Q: What does r²SCAN give for BaSiO₃ (barium metasilicate) (C2/c)?
A: The electron effective mass mn* (density of states) is 0.48 m0, the NC (300 K) is 8.3e+18 per cm³, the energy separation to the next conduction band is 0.25 eV, the mh* is 25 m0, the hole DOS mass mdh is 14 m0 and the VB effective density of states at 300 K is 1.3e+21 per cm³.